First-principles data

PBEsol gives polar Pca2₁ orthorhombic HfO2 (single-domain (111) epitaxial film at -1% in-plane biaxial strain, 1 ∥ long axis, 3 ∥ polarization defined relative to the fluorite phase) (remark: not checked against measurements) a piezoelectric modulus e33 of -1.47 C/m2, a piezoelectric modulus e31 of -1.32 C/m2, a piezoelectric modulus e32 of -1.41 C/m2, a piezoelectric modulus e15 of -0.17 C/m2 and a piezoelectric modulus e24 of 0.70 C/m2. HSE06 predicts that wurtzite Al0.67Sc0.33N with Mg on 6.25% of the cation sites and compensating vacancies on 2.08% of the N sites (stress-free, one quasi-random Al29Sc16Mg3N47 cell, single domain) (remark: not checked against measurements) has a piezoelectric modulus e33 of 2.66 C/m2, a piezoelectric modulus e31 of -0.66 C/m2, a piezoelectric modulus e15 of -0.25 C/m2 and an e31,f of -2.49 C/m2. HSE06 gives (Li, P)-codoped w-AlN with Li on 16.7% and P on 16.7% of cation sites (zero stress, single Al32Li8P8N48 SQS, monodomain state) (remark: not checked against measurements) a piezoelectric modulus e33 of 1.63 C/m2, a piezoelectric modulus e31 of -0.24 C/m2, a piezoelectric modulus e15 of -0.19 C/m2 and an e31,f of -0.81 C/m2. r2SCAN+rVV10 predicts that (Be, Si)-codoped w-AlN with Be on 16.7% and Si on 16.7% of cation sites (zero stress, single Al32Be8Si8N48 SQS, monodomain state) (remark: not checked against measurements) has a piezoelectric modulus e33 of 1.27 C/m2, a piezoelectric modulus e31 of -0.39 C/m2, a piezoelectric modulus e15 of -0.19 C/m2 and an e31,f of -0.73 C/m2. r2SCAN+rVV10 predicts that wurtzite Al0.75Sc0.25N with Y on 8.33% of the cation sites ((0001) film at +3% biaxial strain, one quasi-random Al32Sc12Y4N48 cell, single domain) (remark: not checked against measurements) has a piezoelectric modulus e33 of 3.23 C/m2, a piezoelectric modulus e31 of -0.67 C/m2, a piezoelectric modulus e15 of -0.12 C/m2 and an e31,f of -3.07 C/m2. PBEsol gives (Ca, Nb)-codoped w-GaN with Ca on 4.17% and Nb on 2.08% of cation sites (zero stress, single Ga45Ca2NbN48 SQS, monodomain state) (remark: not checked against measurements) a piezoelectric modulus e33 of 0.83 C/m2, a piezoelectric modulus e31 of -0.42 C/m2, a piezoelectric modulus e15 of -0.29 C/m2 and an e31,f of -0.66 C/m2. LDA predicts that w-Al0.75Sc0.25N:La with La at 4.17% of cation sites (zero stress, single Al34Sc12La2N48 SQS, monodomain state) (remark: not checked against measurements) has a piezoelectric modulus e33 of 2.30 C/m2, a piezoelectric modulus e31 of -0.74 C/m2, a piezoelectric modulus e15 of -0.41 C/m2 and an e31,f of -2.01 C/m2. LDA predicts that germanium-doped ZrO2 in the polar Pca2_1 phase, Ge on 3.12% of cation sites (zero stress, single Zr31GeO64 SQS, single domain, axis 1 ∥ long axis, axis 3 ∥ P (fluorite reference)) (remark: not checked against measurements) has a piezoelectric modulus e33 of -1.83 C/m2, a piezoelectric modulus e31 of -1.43 C/m2, a piezoelectric modulus e32 of -1.82 C/m2, a piezoelectric modulus e15 of -0.21 C/m2 and a piezoelectric modulus e24 of 0.86 C/m2. PBEsol gives Ba-doped polar orthorhombic ZrO2 (Pca2₁) with Ba on 3.12% of cation sites and charge-compensating vacancies on 1.56% of O sites ((111) layer strained biaxially by -3%, random alloy modelled by a single Zr31BaO63 SQS, no domain walls, long axis as 1 and polarization direction as 3, fluorite taken as the nonpolar reference) (remark: not checked against measurements) a piezoelectric modulus e33 of -2.88 C/m2, a piezoelectric modulus e31 of -1.22 C/m2, a piezoelectric modulus e32 of -2.57 C/m2, a piezoelectric modulus e15 of -0.14 C/m2 and a piezoelectric modulus e24 of 0.77 C/m2. r2SCAN+rVV10 gives (Mg, Ta)-codoped w-GaN with Mg on 8.33% and Ta on 4.17% of cation sites (zero stress, single Ga42Mg4Ta2N48 SQS, monodomain state) (remark: not checked against measurements) a piezoelectric modulus e33 of 0.93 C/m2, a piezoelectric modulus e31 of -0.43 C/m2, a piezoelectric modulus e15 of -0.29 C/m2 and an e31,f of -0.70 C/m2. LDA gives Y-doped polar orthorhombic Hf0.5Zr0.5O2 (Pca2₁) with Y on 6.25% of cation sites and charge-compensating vacancies on 1.56% of O sites ((001) layer strained biaxially by -2%, random alloy modelled by a single Hf15Zr15Y2O63 SQS, no domain walls, long axis as 1 and polarization direction as 3, fluorite taken as the nonpolar reference) (remark: not checked against measurements) a piezoelectric modulus e33 of -1.05 C/m2, a piezoelectric modulus e31 of -0.28 C/m2, a piezoelectric modulus e32 of -1.65 C/m2, a piezoelectric modulus e15 of 0.08 C/m2 and a piezoelectric modulus e24 of 0.87 C/m2. r2SCAN+rVV10 predicts that w-AlN:In with In at 16.7% of cation sites ((0001) layer biaxially strained by 0%, one quasi-random Al40In8N48 structure, one polar domain) (remark: not checked against measurements) has a piezoelectric modulus e33 of 1.37 C/m2, a piezoelectric modulus e31 of -0.60 C/m2, a piezoelectric modulus e15 of -0.36 C/m2 and an e31,f of -1.00 C/m2. r2SCAN predicts that (Be, Ti)-codoped w-AlN with Be on 12.5% and Ti on 12.5% of cation sites (zero stress, single Al36Be6Ti6N48 SQS, monodomain state) (remark: not checked against measurements) has a piezoelectric modulus e33 of 2.06 C/m2, a piezoelectric modulus e31 of -0.53 C/m2, a piezoelectric modulus e15 of -0.16 C/m2 and an e31,f of -1.40 C/m2. PBEsol predicts that polar orthorhombic (Pca21) HfO2 with Si on 6.25% of the cation sites ((111) film at +2% biaxial strain, one quasi-random Hf30Si2O64 cell, single domain, axis 1 the long one and 3 along the polarization as counted from fluorite) (remark: not checked against measurements; the polar phase is strongly distorted) has a piezoelectric modulus e33 of -2.50 C/m2, a piezoelectric modulus e31 of -3.20 C/m2, a piezoelectric modulus e32 of -2.27 C/m2, a piezoelectric modulus e15 of -0.34 C/m2 and a piezoelectric modulus e24 of 0.79 C/m2. r2SCAN+rVV10 gives (Mg, V)-codoped w-AlN with Mg on 8.33% and V on 4.17% of cation sites (zero stress, single Al42Mg4V2N48 SQS, monodomain state) (remark: not checked against measurements) a piezoelectric modulus e33 of 1.56 C/m2, a piezoelectric modulus e31 of -0.57 C/m2, a piezoelectric modulus e15 of -0.28 C/m2 and an e31,f of -1.09 C/m2. r2SCAN+rVV10 predicts that polar orthorhombic (Pca21) Hf0.5Zr0.5O2 with Er on 6.25% of the cation sites and compensating vacancies on 1.56% of the O sites ((111) film at -2% biaxial strain, one quasi-random Hf15Zr15Er2O63 cell, single domain, axis 1 the long one and 3 along the polarization as counted from fluorite) (remark: not checked against measurements) has a piezoelectric modulus e33 of -1.81 C/m2, a piezoelectric modulus e31 of -0.84 C/m2, a piezoelectric modulus e32 of -1.67 C/m2, a piezoelectric modulus e15 of -0.08 C/m2 and a piezoelectric modulus e24 of 0.73 C/m2. PBEsol gives Zr-doped wurtzite AlN with Zr on 6.25% of cation sites and charge-compensating vacancies on 2.08% of cation sites ((0001) layer biaxially strained by 0%, one quasi-random Al44Zr3N48 structure, one polar domain) (remark: not checked against measurements) a piezoelectric modulus e33 of 2.20 C/m2, a piezoelectric modulus e31 of -0.65 C/m2, a piezoelectric modulus e15 of -0.31 C/m2 and an e31,f of -1.49 C/m2. PBEsol predicts that Sc-doped polar orthorhombic Hf0.5Zr0.5O2 (Pca2₁) with Sc on 12.5% of cation sites and charge-compensating vacancies on 3.12% of O sites ((111) layer strained biaxially by -2%, random alloy modelled by a single Hf14Zr14Sc4O62 SQS, no domain walls, long axis as 1 and polarization direction as 3, fluorite taken as the nonpolar reference) (remark: not checked against measurements; the polar phase is strongly distorted; functionals disagree widely) has a piezoelectric modulus e33 of -0.33 C/m2. r2SCAN+rVV10 gives w-Al0.83Sc0.17N:Gd with Gd at 8.33% of cation sites (zero stress, single Al36Sc8Gd4N48 SQS, monodomain state) (remark: not checked against measurements) a piezoelectric modulus e33 of 2.09 C/m2, a piezoelectric modulus e31 of -0.70 C/m2, a piezoelectric modulus e15 of -0.33 C/m2 and an e31,f of -1.73 C/m2. r2SCAN predicts that silicon-doped ZrO2 in the polar Pca2_1 phase, Si on 6.25% of cation sites ((001) layer strained biaxially by -2%, random alloy modelled by a single Zr30Si2O64 SQS, no domain walls, long axis as 1 and polarization direction as 3, fluorite taken as the nonpolar reference) (remark: not checked against measurements; functionals disagree widely) has a piezoelectric modulus e33 of -1.01 C/m2. r2SCAN gives Be-doped polar orthorhombic Hf0.5Zr0.5O2 (Pca2₁) with Be on 6.25% of cation sites and charge-compensating vacancies on 3.12% of O sites (zero stress, single Hf15Zr15Be2O62 SQS, single domain, axis 1 ∥ long axis, axis 3 ∥ P (fluorite reference)) (remark: not checked against measurements) a piezoelectric modulus e33 of -0.58 C/m2, a piezoelectric modulus e31 of -1.16 C/m2, a piezoelectric modulus e32 of -1.00 C/m2, a piezoelectric modulus e15 of -0.05 C/m2 and a piezoelectric modulus e24 of 0.73 C/m2. r2SCAN gives wurtzite AlN with Mg on 12.5% of the cation sites and Si on 12.5% of the cation sites (stress-free, one quasi-random Al36Mg6Si6N48 cell, single domain) (remark: not checked against measurements) a piezoelectric modulus e33 of 1.43 C/m2, a piezoelectric modulus e31 of -0.56 C/m2, a piezoelectric modulus e15 of -0.30 C/m2 and an e31,f of -0.98 C/m2. r2SCAN predicts that Er-doped polar orthorhombic ZrO2 (Pca2₁) with Er on 6.25% of cation sites and charge-compensating vacancies on 1.56% of O sites ((001) layer strained biaxially by -2%, random alloy modelled by a single Zr30Er2O63 SQS, no domain walls, long axis as 1 and polarization direction as 3, fluorite taken as the nonpolar reference) (remark: not checked against measurements; functionals disagree widely) has a piezoelectric modulus e33 of -0.65 C/m2. PBEsol predicts that polar orthorhombic ZrO2 (space group Pca2_1) with 3.12% of the cations replaced by Sr and 3.12% by Mo (zero stress, single Zr30SrMoO64 SQS, single domain, axis 1 ∥ long axis, axis 3 ∥ P (fluorite reference)) (remark: not checked against measurements) has a piezoelectric modulus e33 of -1.81 C/m2, a piezoelectric modulus e31 of -2.34 C/m2, a piezoelectric modulus e32 of -2.01 C/m2, a piezoelectric modulus e15 of -0.31 C/m2 and a piezoelectric modulus e24 of 0.85 C/m2. r2SCAN+rVV10 predicts that w-GaN:B with B at 16.7% of cation sites ((0001) layer biaxially strained by -1%, one quasi-random Ga40B8N48 structure, one polar domain) (remark: not checked against measurements; functionals disagree widely) has a piezoelectric modulus e33 of -0.04 C/m2. LDA gives wurtzite GaN with Ca on 12.5% of the cation sites and Sn on 12.5% of the cation sites (stress-free, one quasi-random Ga36Ca6Sn6N48 cell, single domain) (remark: not checked against measurements) a piezoelectric modulus e33 of 1.14 C/m2, a piezoelectric modulus e31 of -0.50 C/m2, a piezoelectric modulus e15 of -0.34 C/m2 and an e31,f of -0.92 C/m2. HSE06 gives polar orthorhombic (space group No. 29) ZrO2 co-substituted with Al (3.12% of cation sites) and Gd (3.12% of cation sites) plus compensating O-site vacancies (1.56% of O sites) (zero stress, single Zr30AlGdO63 SQS, single domain, axis 1 ∥ long axis, axis 3 ∥ P (fluorite reference)) (remark: not checked against measurements) a piezoelectric modulus e33 of -1.43 C/m2, a piezoelectric modulus e31 of -2.01 C/m2, a piezoelectric modulus e32 of -1.66 C/m2, a piezoelectric modulus e15 of -0.28 C/m2 and a piezoelectric modulus e24 of 0.73 C/m2. r2SCAN gives wurtzite AlN with Ga on 16.7% of the cation sites and La on 16.7% of the cation sites (stress-free, one quasi-random Al32Ga8La8N48 cell, single domain) (remark: not checked against measurements) a piezoelectric modulus e33 of 1.11 C/m2, a piezoelectric modulus e31 of -0.51 C/m2, a piezoelectric modulus e15 of -0.50 C/m2 and an e31,f of -0.87 C/m2. LDA gives Ti-doped wurtzite Al0.75Sc0.25N with Ti on 12.5% of cation sites and charge-compensating vacancies on 4.17% of cation sites (zero stress, single Al28Sc12Ti6N48 SQS, monodomain state) (remark: not checked against measurements; functionals disagree widely) a piezoelectric modulus e33 of 5.47 C/m2. PBEsol predicts that Hf-doped wurtzite ZnO with Hf on 4.17% of cation sites and charge-compensating vacancies on 4.17% of cation sites (zero stress, single Zn44Hf2O48 SQS, monodomain state) (remark: not checked against measurements; the gap is narrow, which makes responses unsure) has a piezoelectric modulus e33 of 0.93 C/m2, a piezoelectric modulus e31 of -0.60 C/m2, a piezoelectric modulus e15 of -0.46 C/m2 and an e31,f of -1.16 C/m2. r2SCAN+rVV10 gives polar orthorhombic (Pca21) ZrO2 with La on 3.12% of the cation sites and Ta on 3.12% of the cation sites (stress-free, one quasi-random Zr30LaTaO64 cell, single domain, axis 1 the long one and 3 along the polarization as counted from fluorite) (remark: not checked against measurements) a piezoelectric modulus e33 of -1.82 C/m2, a piezoelectric modulus e31 of -1.93 C/m2, a piezoelectric modulus e32 of -1.91 C/m2, a piezoelectric modulus e15 of -0.27 C/m2 and a piezoelectric modulus e24 of 0.77 C/m2. LDA predicts that Fe-doped polar orthorhombic ZrO2 (Pca2₁) with Fe on 12.5% of cation sites and charge-compensating vacancies on 3.12% of O sites (zero stress, single Zr28Fe4O62 SQS, single domain, axis 1 ∥ long axis, axis 3 ∥ P (fluorite reference)) (remark: not checked against measurements; the gap is narrow, which makes responses unsure) has a piezoelectric modulus e33 of -1.86 C/m2, a piezoelectric modulus e31 of -1.13 C/m2, a piezoelectric modulus e32 of -2.33 C/m2, a piezoelectric modulus e15 of -0.06 C/m2 and a piezoelectric modulus e24 of 0.85 C/m2.